Relaxed structures from a DFT study of the aqueous cleavage of the Si-B bond of SiF3-BH3⁻ (a cluster model of boron-doped silicon) by HF2⁻; 3 further explicit waters

They can include metastable forms and fragments. Learned potentials proposed many of the starting structures.

The reactants' complex (1 B, 5 F, 10 H, 3 O and 1 Si atoms, charge -2, singlet), relaxed in B3LYP-D4 in a continuum of water:
20
pbc="F F F"
F 0.798 2.131 -0.824
Si 1.184 1.629 0.691
F 2.689 2.246 0.831
F 1.524 0.059 0.407
B -0.078 2.056 2.121
F 1.023 -3.281 -0.433
F -0.692 -2.681 0.951
O -0.948 0.221 -2.227
O -1.991 -0.495 0.21
O 0.963 -1.784 -2.715
H 0.353 1.552 3.156
H -0.13 3.281 2.205
H -1.184 1.598 1.835
H 0.185 -2.987 0.25
H -0.397 0.991 -2.011
H -1.346 -0.038 -1.358
H -1.499 -1.3 0.511
H -1.731 0.206 0.833
H 0.989 -2.317 -1.892
H 0.289 -1.089 -2.542

The products' complex (1 B, 5 F, 10 H, 3 O and 1 Si atoms, charge -2, singlet), relaxed in B3LYP-D4 in a continuum of water:
20
pbc="F F F"
F 0.437 -2.448 1.229
Si -0.673 -1.251 1.656
F -1.948 -2.351 1.497
F -0.522 -1.56 3.302
B 1.619 -0.521 -2.159
F 0.615 -0.111 1.722
F -1.774 0.007 1.893
O -1.424 1.575 -0.882
O -0.827 -0.889 -0.193
O 0.428 2.458 0.91
H 2.526 -0.843 -2.939
H 0.729 0.089 -2.767
H 1.147 -1.568 -1.676
H 2.067 0.188 -1.248
H -1.076 1.694 -1.78
H -0.771 2.029 -0.29
H -1.106 0.048 -0.45
H -0.026 -1.094 -0.74
H 0.057 2.994 1.627
H 0.52 1.554 1.287

The products' complex (1 B, 5 F, 10 H, 3 O and 1 Si atoms, charge -2, singlet), relaxed in B3LYP-D4 in a continuum of water:
20
pbc="F F F"
F 0.395 -2.474 1.236
Si -0.694 -1.255 1.653
F -1.99 -2.324 1.474
F -0.571 -1.573 3.3
B 1.6 -0.512 -2.183
F 0.619 -0.143 1.74
F -1.768 0.027 1.881
O -1.386 1.59 -0.875
O -0.815 -0.883 -0.195
O 0.458 2.435 0.943
H 2.543 -0.819 -2.924
H 0.67 -0.035 -2.85
H 1.21 -1.551 -1.616
H 1.969 0.308 -1.332
H -1.034 1.713 -1.77
H -0.733 2.033 -0.276
H -1.085 0.057 -0.451
H -0.005 -1.087 -0.73
H 0.081 2.967 1.661
H 0.537 1.527 1.313

An intermediate (1 B, 5 F, 10 H, 3 O and 1 Si atoms, charge -2, singlet), relaxed in B3LYP-D4 in a continuum of water:
20
pbc="F F F"
F 1.457 -0.403 1.016
Si 1.236 -1.041 -0.51
F 2.44 -2.141 -0.845
F 2.361 0.23 -1.084
B -0.23 -0.554 -1.78
F 0.385 -2.4 0.326
F -0.345 2.515 1.596
O -1.564 -1.506 1.9
O 1.834 2.757 -0.19
O -1.793 0.861 0.632
H -1.261 -1.21 -1.608
H -0.475 0.657 -1.66
H 0.193 -0.723 -2.93
H -0.967 1.791 1.198
H -2.345 -2.067 1.778
H -0.861 -1.915 1.338
H 2.014 1.845 -0.506
H 1.093 2.661 0.438
H -1.762 0.002 1.139
H -1.409 0.642 -0.248

An intermediate (1 B, 5 F, 10 H, 3 O and 1 Si atoms, charge -2, singlet), relaxed in B3LYP-D4 in a continuum of water:
20
pbc="F F F"
F -0.837 0.287 1.605
Si 0.119 1.539 1.12
F -0.094 1.669 -0.5
F 1.428 0.507 0.913
B 1.409 2.728 2.365
F -1.081 2.651 1.436
F -0.733 -1.663 -2.248
O 1.631 -1.445 -1.173
O -1.185 -3.774 -3.663
O -2.406 -1.291 -0.293
H 2.553 2.384 2.545
H 0.98 3.734 2.876
H 1.26 2.859 1.116
H 0.676 1.776 2.758
H 1.541 -0.78 -0.47
H 0.723 -1.515 -1.579
H -1.301 -4.498 -3.032
H -1.01 -2.967 -3.098
H -1.761 -1.426 -1.042
H -1.913 -0.774 0.364
